Simulation summary

- Al8Mg3Ca [P3m1]: r2SCAN occupation n_3p per Al atom 2.5, E_F-referenced center of mass of the occupied Al 3p partial DOS -3.56 eV
- (NH4)2Zn(H2P2O7)2·2H2O [P-1]: r2SCAN+rVV10 occupation n_3p per P atom 1.1, normalized first moment of the occupied P 3p projected density of states about the VBM -5.36 eV, occupation n_2p per O atom 5.0, normalized first moment of the occupied O 2p projected density of states about the VBM -3.04 eV